DFT results

tetragonal La2 Pb1 S4 (I-42d) | HSE06 | calculated VBM–CBM gap: 2.79 eV
monoclinic Nb1 O3 Tl1 (P2_1/c) | HSE06 | calculated VBM–CBM gap: 3.23 eV
NiHf2S4 (P-3m1) | HSE06 with spin-orbit coupling | calculated VBM–CBM gap: 0.26 eV
monoclinic Ba1 Cs8 Ni5 Te10 (Cm) | HSE06 | calculated VBM–CBM gap: 1.56 eV
monoclinic Cd7 Hg8 O16 Pd1 (P2_1/c) | HSE06 | calculated VBM–CBM gap: 1.37 eV
NaLiSc2Te4 (P3m1) | r2SCAN+rVV10 | calculated VBM–CBM gap: 0.07 eV
monoclinic Be1 O3 Si1 (Cc) | HSE06 | calculated VBM–CBM gap: 7.50 eV
ScMg2Ni (Cmcm) | r2SCAN | calculated VBM–CBM gap: 0.00 eV
tetragonal As1 In2 Li1 Se2 (I-4m2) | HSE06 | calculated VBM–CBM gap: 1.46 eV
rhombohedral Pb1 Sr1 Te2 (R-3m) | HSE06 | calculated VBM–CBM gap: 2.14 eV
monoclinic Ga4 O8 Sn1 (C2/m) | r2SCANh | calculated VBM–CBM gap: 3.91 eV
La3Co4Si2B2Br (Amm2) | PBEsol | calculated VBM–CBM gap: 0.00 eV